Computed values

Q: What does r2SCAN give for an O atom (bonded to 1 In and 2 Ga; 3.95 Å from the defect) at interstitial H (charge +1; as a hydroxyl; nearest metals Ga at 2.5 Å, Ga at 2.6 Å, In at 2.9 Å, In at 3.3 Å and Zn at 3.5 Å) in amorphous In-Ga-Zn oxide (In:Ga:Zn = 1:3:2) (remark: not checked against measurements; a learned potential made the glass; without the cell's charged background, about 0.2 eV higher per unit of positive charge; with the core hole its sign may differ)?
A: The initial-state O 1s binding-energy shift (relative to its element's mean in the defect-free film) is -0.11 eV and the initial-state O 1s binding-energy shift (relative to the same atom without the defect) is 0.12 eV.

Task: estimate the r2SCAN result for an O atom (bonded to 3 In and 1 Ga; 2.84 Å from the defect) at an O vacancy (charge +2; the missing O was bonded to 1 In, 1 Ga and 1 Zn; nearest metals Ga at 2.2 Å, In at 2.3 Å, Zn at 2.3 Å, Zn at 2.7 Å and Zn at 3.2 Å) in a-InGaZnO$_4$ model prepared by cooling at 3 K/ps (remark: not checked against measurements; a learned potential made the glass; without the cell's charged background, about 0.2 eV higher per unit of positive charge; with the core hole its sign may differ).
Answer: initial-state O 1s binding-energy shift (relative to its element's mean in the defect-free film) 0.51 eV and initial-state O 1s binding-energy shift (relative to the same atom without the defect) 0.21 eV

Task: estimate the RPBE//r2SCAN+rVV10 result for the etch reaction ZrF4(s) + CF3COOH(g) → ZrF3(CF3COO)(g) + HF(g) of ZrF$_4$ bulk (C2/c) (remark: only r2SCAN+rVV10 has a lab check's verdict).
Answer: overall reaction energy per atom removed 0.84 eV

Task: estimate the PBE0-D3(BJ)//ωB97X-D3(BJ) result for dissociative electron attachment to gas-phase Nb(O)H2 yielding NbH2⁻ + O (remark: not checked against measurements).
Answer: thermochemical threshold energy at 0 K 6.49 eV

Q: What does r2SCAN-D4//ωB97X-D3(BJ) give for dissociative electron ionisation of isolated Ca(OH) (products: Ca⁺, OH, 2 e⁻) (remark: not checked against measurements)?
A: The thermochemical threshold energy at 0 K is 10.20 eV.

Q: What does r2SCAN+rVV10//rev-vdW-DF2 give for the reaction Sc(CH3NC(CH3)NCH2)(Me-amd)* → Sc(Me-amd)* + CH3NC(CH3)NCH2* on Sc/Si-terminated ScSi(010) (axes c < a < b) (Me-amd: N,N'-dimethylacetamidinate) (remark: the same calculation in rev-vdW-DF2 missed its lab check; the program warned about an electronic state)?
A: The activation barrier from the adsorbed reactant is 2.12 eV.

Task: estimate the rev-vdW-DF2//r2SCAN+rVV10 result for the reaction Ru(tmm)(CO)3 → Ru(tmm)(CO)2* + CO (Ru(tmm)(CO)3 = tricarbonyl(trimethylenemethane)ruthenium) on amorphous SiO$_2$ slab terminated by 4.1 F per nm² (1.45 nm² of surface per supercell) (remark: not checked against measurements; one patch of a glass that a learned potential made; the slab has a lower form).
Answer: reaction energy (from the separated reactants to the adsorbed products) 1.27 eV, reaction energy (from the separated reactants to the separated products) 1.41 eV and desorption energy of the gaseous product 0.14 eV

Q: What does rev-vdW-DF2 give for a 4-atom Sb cluster on monolayer WSe2 (lowest form found, unreacted with the surface) (remark: the same calculation in r2SCAN+rVV10 missed its lab check)?
A: The binding energy per atom against isolated adatoms (positive if bound) is 2.26 eV, the energy to detach one atom as an isolated adatom is 3.64 eV, the binding energy per atom against free atoms (positive if bound) is 2.56 eV and the energy to split into adsorbed clusters of 2 and 2 atoms is 2.91 eV.

Task: estimate the RPBE on r2SCAN geometries result for [100](010) slip in TiSi$_2$ (titanium disilicide) (Cmcm) (slip between atomic layers separated by 1.58 Å, b > c > a) (remark: not checked against measurements; the true top may lie between two points).
Answer: unstable stacking fault energy (relaxed only along the normal) 1905 mJ/m²

Q: What does HSE06 give for the Ga–vacancy complex (Ga$_{Hf}$–V$_{O}$) in ordered Hf$_{0.5}$Zr$_{0.5}$O$_2$ (Pc) (ordered phase of the alloy, minimum-energy defect configuration at each q) (remark: its two charges lie on unlike sites or axes; not checked against measurements)?
A: The transition level above valence band (+1/-1) is 3.75 eV, the pressure coefficient of the transition level's height above the valence band (+1/-1) is 14 meV/GPa and the pressure coefficient of the transition level's depth below the conduction band (+1/-1) is -3 meV/GPa.

Q: What does harmonic transition-state theory on rev-vdW-DF2 give for the reaction Me-amd* → CH3NC(CH3)NCH2* + H* on Co/Si-terminated CoSi(100) (Me-amd: N,N'-dimethylacetamidinate) (remark: this method missed its lab check on barriers)?
A: The log10 of the forward rate constant in s⁻¹ (200 °C) is 6.4, the log10 of the forward rate constant in s⁻¹ (300 °C) is 7.5, the log10 of the forward rate constant in s⁻¹ (400 °C) is 8.3 and the log10 of the backward rate constant in s⁻¹ (300 °C, per site at unit coverages) is 10.0.

Q: What does HSE06 give for the Al–vacancy complex (Al$_{Hf}$–V$_{O}$) in monoclinic hafnia (charge +2, spin 1/2, on the O site with 3 Hf at a mean 2.08 Å, about C1 symmetry, nucleus: O with 3 Hf at 2.06 to 2.15 Å, 2.73 Å from the atom with the most spin)?
A: The principal ¹⁷O hyperfine value (smallest in size) is -2.62 MHz, the principal ¹⁷O hyperfine value (middle in size) is -2.69 MHz, the principal ¹⁷O hyperfine value (largest in size) is -14.8 MHz and the core-polarization part of the isotropic ¹⁷O hyperfine coupling is 3.07 MHz.

Task: estimate the r2SCAN-D4//ωB97X-D3(BJ) result for gaseous RhI(CO)2 (name: dicarbonyliodorhodium) (remark: not checked against measurements).
Answer: vertical ionization energy 8.81 eV, adiabatic ionization energy 8.76 eV and adiabatic electron affinity 2.49 eV

Q: What does rev-vdW-DF2 give for the reaction CH3C(O)2CHC(C)O* → CH3C(CH)(O)O* + CCO* on Ru(10-11) (remark: this method missed its lab check)?
A: The activation barrier from the adsorbed reactant is 1.18 eV.

Task: estimate the a collision-limit estimate on r2SCAN-D4//PBE0-D3(BJ) result for the gas-phase reaction RhCp(CO)(NCMe) → RhCp(NCMe) + CO (NCMe: acetonitrile) (remark: not checked against measurements).
Answer: log10 of an upper bound on the high-pressure rate constant in s⁻¹ (200 °C) -7.7, log10 of an upper bound on the high-pressure rate constant in s⁻¹ (300 °C) -3.1 and log10 of an upper bound on the high-pressure rate constant in s⁻¹ (400 °C) 0.1

Task: estimate the r2SCAN+rVV10 on rescaled rev-vdW-DF2 geometries result for inward transport of nitrogen atoms at the (110)-oriented molybdenum surface (1.8 N/nm², most stable site at depth ≤ 2.15 Å → most stable site at 2.15–4.3 Å depth).
Answer: overall barrier (without zero-point energy) 1.72 eV

Q: What does r2SCAN+rVV10 on r2SCAN geometries give for one impact of a neutral 25 eV Ar atom on rearranged amorphous Si$_3$N$_4$ with NH$_2$ and NH groups (incident along the normal, on a line that passes 1.32 Å from N 3.1 Å below the top and 1.86 Å from N 2.8 Å below the top, slab at 0 K, at the moment of the greatest force on the projectile) (remark: not checked against measurements; one trajectory, not a mean; a learned potential made the glass)?
A: The potential energy (relative to the slab at rest and the projectile far away) is 13.69 eV.

Task: estimate the ωB97M-V//ωB97X-D3(BJ) result for the gas-phase dissociative electron attachment e⁻ + AsH2(OEt) → AsH2 + OEt⁻ (remark: not checked against measurements).
Answer: thermochemical threshold energy at 0 K 1.22 eV

Q: What does a collision-limit estimate on ωB97M-V//PBE0-D3(BJ) give for the gas-phase reaction GaEt3(PMe3) → GaEt3 + PMe3 (remark: not checked against measurements)?
A: The log10 of an upper bound on the high-pressure rate constant in s⁻¹ (200 °C) is 10.3, the log10 of an upper bound on the high-pressure rate constant in s⁻¹ (300 °C) is 11.8 and the log10 of an upper bound on the high-pressure rate constant in s⁻¹ (400 °C) is 12.8.

Q: What does rev-vdW-DF2//r2SCAN+rVV10 give for the reaction Ga* + 3 F* + 3 HNMe2(g) → Ga vacancy + Ga(NMe2)3(g) + 3 HF(g) at a top Ga atom (originally bonded to 3 F and 2 O) on fluorinated β-Ga$_2$O$_3$ (010) surface with an F coverage of 11.6 nm⁻² (periodic surface cell, 1.37 nm² in area) (remark: r2SCAN+rVV10 missed its lab check on which materials etch; the surface is metastable, as it has a lower form)?
A: The overall reaction energy per atom removed is 5.36 eV.

Q: What does r2SCAN+rVV10 give for rutile TiO$_2$ with 1 Sc_Ti and 1 H_i per 8-f.u. cell (lowest-energy config. found, stress = 0, SG P1, ideal rutile axes, a ≤ b) (remark: not checked against measurements)?
A: The lattice constant a is 4.567 Å, the lattice constant b is 4.688 Å, the lattice constant c is 2.992 Å, the volume per formula unit is 32.02 Å³ and the largest deviation of a cell angle from 90° is 1.5 degrees.

Q: What does transition-state theory on HSE06-D3(BJ)//r2SCAN+rVV10 give for the reaction C2H5O* + H2 → EtOH + H* at a full inhibitor layer of ethanol (bound by EtOH + OH* → C2H5O* + H2O; 5.4 per nm²) on amorphous Al$_2$O$_3$ with 7.2×10¹⁴ OH/cm² (cell footprint 1.11 nm², gas pressure set to 10 Pa) (remark: r2SCAN+rVV10 missed its lab check on layers' densities and losses; one patch of a glass that a learned potential made; the reference surface relaxed to a lower form; the slab has a lower form)?
A: The Arrhenius activation energy of the reaction from the adsorbed state (250 °C) is 1.48 eV, the log10 of the rate constant of the reaction from the adsorbed state in s⁻¹ (250 °C) is -2.9, the log10 of the reverse rate constant in s⁻¹ (250 °C) is 12.3, the Arrhenius activation energy of desorption of the gaseous product (250 °C) is 0.54 eV, the log10 of the rate constant of desorption of the gaseous product in s⁻¹ (250 °C) is 12.9 and the log10 of the reaction probability per collision (250 °C) is -17.1.

Q: What does ωB97M-V//ωB97X-D3(BJ) give for gaseous Mo(NH2)3⁺ (triplet, cation of: triamidomolybdenum) (remark: the singlet is spin-contaminated, so the true gap is probably about twice this)?
A: The electronic energy of the singlet relative to the triplet is 0.30 eV.

Task: estimate the RPBE result for a 5-atom Mo cluster on Pt(111) (lowest form found, unreacted with the surface) (remark: the same calculation in r2SCAN+rVV10 missed its lab check; rests on an intact structure that is metastable against reacting with the surface).
Answer: binding energy per atom against isolated adatoms (positive if bound) 0.38 eV, energy to detach one atom as an isolated adatom 0.26 eV, energy per atom relative to the bulk metal 0.96 eV, binding energy per atom against free atoms (positive if bound) 4.69 eV and energy to split into adsorbed clusters of 3 and 2 atoms 0.56 eV